compound & symmetry & system & method & volume [Å³/atom] \\
\hline
In$_6$AlAs$_6$P & R3m, no. 160 & - & r2SCAN & 27.2 \\
NbZr$_2$Ru$_4$Ge$_2$Si$_2$ & Immm, no. 71 & - & HISS & 15.4 \\
Hg$_5$ZnS$_2$Te$_4$ & P3m1, no. 156 & uniaxially strained by +1% along [1$\bar{1}$00] & PBEsol & 30.4 \\
Rb$_2$TeCl$_4$Br$_2$ & I4/mmm, no. 139 & uniaxially strained by +0.8% along [110] & HSE06 & 33.6 \\